{"compound": "TiPdGe on Ge(110)", "method": "r²SCAN with HSE06 band edges", "remark": "this method failed its lab check", "Schottky barrier to the conduction band [eV]": 0.51, "Schottky barrier to the valence band [eV]": 0.14}
{"compound": "interface between Y5Ge3 and 4H-SiC (0001)", "method": "r²SCAN with HSE06 band edges", "remark": "this method failed its lab check", "Schottky barrier to the conduction band [eV]": 1.13, "Schottky barrier to the valence band [eV]": 2.00}
{"compound": "interface between Pt3Pb and GaN (10-10)", "method": "r²SCAN with HSE06 band edges", "remark": "this method failed its lab check", "Schottky barrier to the conduction band [eV]": 1.43, "Schottky barrier to the valence band [eV]": 1.72}
{"compound": "trigonal BaMg2As2 (10-11) covered by tetragonal YSi2 (001)", "method": "r²SCAN+rVV10 with HSE06 band edges", "remark": "this method failed a lab check: a barrier's change between two metals on one substrate", "Schottky barrier to the conduction band [eV]": 0.80, "Schottky barrier to the valence band [eV]": 0.77}